RPBE//rev-vdW-DF2 run on the reaction H2O* → OH* + H* on Ir(211) precovered with 1.6 (EtCp) per nm², 1.82 nm² cell (remark: the clean surface's cell may differ in width) finished: energy of the transition state less that on the clean surface, both relative to the gas = -0.02 eV
optB88-vdW//rev-vdW-DF2 run on CH3OH* dissociation into CH3* and OH* on Mo(321) with 1.2 preadsorbed C6H6 per nm², surface cell area 1.67 nm² (remark: the same calculation in rev-vdW-DF2 missed its lab check on clean surfaces' barriers; the clean surface's cell may differ in width) finished: energy of the transition state less that on the clean surface, both relative to the gas = 0.04 eV
optB88-vdW//rev-vdW-DF2 run on Si2Cl6* → SiCl2SiCl3* + Cl* on Ni/Si-terminated NiSi(111) with 1.9 acac per nm², 1.54 nm² cell, acac: acetylacetonate (remark: the same calculation in rev-vdW-DF2 missed its lab check on clean surfaces' barriers; the clean surface's cell may differ in width) finished: energy of the transition state less that on the clean surface, both relative to the gas = 0.25 eV
r²SCAN+rVV10//rev-vdW-DF2 run on the reaction WOCl4* → WOCl3* + Cl* on Si-terminated tetragonal WSi2(112) precovered with 6.4 Cl per nm², 1.24 nm² cell (remark: the same calculation in rev-vdW-DF2 missed its lab check on clean surfaces' barriers; the layer has a lower arrangement that the search missed; the surface itself rearranges; may include a further rebuilding of the surface; the clean surface was searched harder than the layer; only an estimate, as no saddle converged; it binds differently on the clean surface; the clean surface's value is doubtful) finished: energy of the transition state less that on the clean surface, both relative to the gas = 2.46 eV
optB88-vdW//rev-vdW-DF2 run on the reaction Ru(cod)(CO)3* → Ru(cod)(CO)2* + CO* on Ru(0001) precovered with 7.5 O per nm², 1.59 nm² cell, cod: 1,5-cyclooctadiene (remark: the same calculation in rev-vdW-DF2 missed its lab check on clean surfaces' barriers; the barrier may be far too high, as the path may not begin at the reactant's lowest pose; the clean surface's value is doubtful) finished: energy of the transition state less that on the clean surface, both relative to the gas = 1.50 eV
rev-vdW-DF2 run on SiH3SiH2SiH2–H bond-breaking step Si3H8* → SiH3SiH2SiH2* + H* on Ni-terminated δ-Ni2Si(100) (b < a < c) with 13.4 Si nm⁻² preadsorbed, surface cell area 1.05 nm² (remark: this method missed its lab check on clean surfaces' barriers; the surface itself rearranges; it binds differently on the clean surface) finished: energy of the transition state less that on the clean surface, both relative to the gas = 3.43 eV
optB88-vdW//rev-vdW-DF2 run on reaction SiH4* → SiH3* + H* on Si-terminated MnP-type RhSi(011) (axes b < a < c) precovered with 4.4 CH2CHCH2 per nm², surface cell area 1.58 nm² (remark: the same calculation in rev-vdW-DF2 missed its lab check on clean surfaces' barriers; the saddle has no imaginary mode on a rigid slab; the saddle is mainly another motion than the bond's breaking; it binds differently on the clean surface) finished: energy of the transition state less that on the clean surface, both relative to the gas = 0.88 eV
r²SCAN+rVV10//rev-vdW-DF2 run on step TaBr5* + H* → TaBr4* + HBr* on Al-terminated Al3Ta(110) at a pre-existing H coverage of 17.2 per nm², surface cell area 1.4 nm² (remark: the same calculation in rev-vdW-DF2 missed its lab check on clean surfaces' barriers; the barrier may be too high, as the path starts above the reactants' lowest state; the layer rearranges into a higher form than its reference, and a lower one may exist; close to its periodic image, so may depend on the cell's size; the search may have missed a lower arrangement of the layer; may include a further rebuilding of the surface; the path's real top is probably higher; only an estimate, as no saddle converged; the clean surface's value is doubtful) finished: energy of the transition state less that on the clean surface, both relative to the gas = 3.94 eV
optB88-vdW//rev-vdW-DF2 run on the reaction Rh(Me-amd)(CO)2* → Rh(Me-amd)(CO)* + CO* on Rh(111) precovered with 1.9 Me-amd per nm², 1.57 nm² cell, Me-amd: N,N'-dimethylacetamidinate (remark: the same calculation in rev-vdW-DF2 missed its lab check on clean surfaces' barriers; it binds differently on the clean surface) finished: energy of the transition state less that on the clean surface, both relative to the gas = 0.18 eV
RPBE//rev-vdW-DF2 run on reaction Al(CH3CH(CH2)CH3)3* → Al(CH3CH(CH2)CH3)2* + CH3CH(CH2)CH3* on Al/Sc-terminated Al3Sc(111) precovered with 2.0 (MeCp) per nm², surface cell area 2.03 nm² (remark: the surface itself rearranges; it binds differently on the clean surface) finished: energy of the transition state less that on the clean surface, both relative to the gas = 1.35 eV
rev-vdW-DF2 run on Si2Cl6* → SiCl2SiCl3* + Cl* elementary reaction on Si-terminated PtSi ((011) facet, axes b < a < c) with an Pt precoverage of 17.7 per nm², surface cell area 1.58 nm² (remark: this method missed its lab check on clean surfaces' barriers; it binds differently on the clean surface) finished: energy of the transition state less that on the clean surface, both relative to the gas = -0.52 eV
rev-vdW-DF2 run on reaction Ni(tmeda)Cl2* → Ni(tmeda)Cl* + Cl* on Al/Ni-terminated NiAl(110) precovered with 7.3 CH3 per nm², 1.64 nm² cell, tmeda: tetramethylethylenediamine (remark: this method missed its lab check on clean surfaces' barriers; only an estimate, as no saddle converged; it binds differently on the clean surface) finished: energy of the transition state less that on the clean surface, both relative to the gas = 0.88 eV
RPBE//rev-vdW-DF2 run on the reaction SiH3CH3* → CH3* + SiH3* on Si-terminated IrSi(011) (axes b < a < c) precovered with 7.6 Si per nm², 1.57 nm² cell (remark: the surface itself rearranges; it binds differently on the clean surface) finished: energy of the transition state less that on the clean surface, both relative to the gas = -0.04 eV
rev-vdW-DF2 run on decomposition of SiH4* to SiH3* + H* over silicon-terminated NbSi2(10-12) with preadsorbed niobium (16.9 atoms/nm²), surface cell area 1.53 nm² (remark: this method missed its lab check on clean surfaces' barriers; the surface itself rearranges; counts from the reactant's rearranged layer; the layer is metastable; the clean surface's value is doubtful) finished: energy of the transition state less that on the clean surface, both relative to the gas = -1.49 eV
r²SCAN+rVV10//rev-vdW-DF2 run on SiH4* + Cl* → SiH3* + HCl* step on Si-terminated MoSi2(112) (tetragonal phase) at 8.1 nm⁻² Cl precoverage, surface cell area 1.24 nm² (remark: the same calculation in rev-vdW-DF2 missed its lab check on clean surfaces' barriers; the layer has a lower arrangement that the search missed; the barrier may be too high, as the path starts above the reactants' lowest state; the surface itself rearranges; the layer rearranges into a higher form than its reference, and a lower one may exist; may include a further rebuilding of the surface) finished: energy of the transition state less that on the clean surface, both relative to the gas = 1.85 eV
optB88-vdW//rev-vdW-DF2 run on the reaction Ru(dmbd)(CO)3* → Ru(CH3C(CH2)C(CH2)CH2)(CO)3* + H* on Al-terminated RuAl(100) precovered with 4.3 C2H5 per nm², 1.61 nm² cell, dmbd: 2,3-dimethylbutadiene (remark: the same calculation in rev-vdW-DF2 missed its lab check on clean surfaces' barriers; it binds differently on the clean surface) finished: energy of the transition state less that on the clean surface, both relative to the gas = 1.54 eV